First-principles data

Within r2SCAN, averaged at 300 K, paratellurite (TeO2) is found to have a direction-averaged hole mass of 2.39 mₑ.
Within r2SCAN, averaged at 300 K, InCl in Cmcm is found to have a direction-averaged hole mass of 0.37 mₑ.
Within r2SCAN+rVV10, averaged at 300 K, LiBiO2 in P21/m is found to have a direction-averaged hole mass of 0.61 mₑ.
Bi2S2AtI in Pmm2 was studied in r2SCAN+rVV10, averaged at 300 K, where its direction-averaged hole mass equals 0.65 mₑ.